Calculated properties

| Compound | Symmetry | System | Method | Remark | Result |
|---|---|---|---|---|---|
| Zr9Cs4N12 | P-3 | - | r2SCAN+rVV10 | - | bulk elastic modulus 20 GPa |
| RaSmCdPSe2 | Pnma | - | r2SCAN+rVV10 | - | volume 28.4 A^3/atom |
| (211)-oriented GaCu2Ca2 surface | Immm | - | DFT-r2SCAN | - | surface formation energy 0.89 J/m² |
| Ba2PF | R-3m | - | DFT-r2SCAN | - | volume 29.0 A^3/atom |
| (100)-oriented Ag2Ba8As2Se3S surface | P-4m2 | - | DFT-r2SCAN | - | surface formation energy 0.31 J/m² |
| SrCa2SnTe4 | Cm | (110) surface | DFT-r2SCAN | - | surface formation energy 0.30 J/m² |
| LiInS2 (lithium indium sulfide) | I41/amd | - | DFT-r2SCAN | - | G 37 GPa; E-modulus 91 GPa |
| ErCl2 | F-43m | - | r2SCAN+D4 | 4f moments left out | net spin moment 0.00 Bohr magnetons per atom |